| Compound | Symmetry | Functional | Highest polar longitudinal frequency [cm-1] |
|---|---|---|---|
| FeMnY2O6 | P21/c | r²SCAN+U and HSE06 | 707 |
| NbNa3O4 | C2/m | r2SCAN meta-GGA | 775 |
| W3Se2S4 | P-6m2 | r²SCAN and r²SCAN+rVV10 | 433 |
| SrAsF5 | Pbcm | r2SCAN meta-GGA | 614 |
| NdRbSe2 | R-3m | r²SCAN and r²SCAN+rVV10 | 199 |
| Ca4P6N12S | I-43m | r2SCAN meta-GGA | 1212 |
| CuBi5S8 | C2 | r2SCAN meta-GGA | 316 |
| ScBiAg2S4 | P2/m | r2SCAN meta-GGA | 296 |